According to DFT (LDA), a (10-10) slab of Sc<sub>2</sub>SiTe (R-3m, No. 166) (4.5 Å thick film) (remark: doubtful: it includes the strain energy of another functional's geometry) has a γ<sub>surf</sub> of 1.2 J/m2.
At the r²SCAN+rVV10 level, Tl2CrF6 (P-3m1) shows a net magnetization of 0.2 μB per atom.